DFT results

K3P (P63/mmc) ([1-100], [0001] shear strain component = +3.6%) was studied in PBE (remark: doubtful: the gap is so narrow that the bands may be inverted), where its directional harmonic mean hole mass ⟨1/mh*⟩⁻¹ equals 1.631 m_e.